Computed values

Task: estimate the DFT-r2SCAN result for Sn2LaBi3Pb2O12 (space group R3, No. 146) (remark: doubtful: it includes the strain energy of another functional's geometry).
Answer: mixing energy relative to SnBi2PbO6 and SnLa2PbO6 in the R3 structure -19.62 meV per atom

Task: estimate the DFT-PBEsol result for Sn2La3BiPb2O12 (space group R3, No. 146) (remark: doubtful: the cell and its end members may not have kept one structure).
Answer: mixing energy relative to SnBi2PbO6 and SnLa2PbO6 in the R3 structure 4.664 meV per atom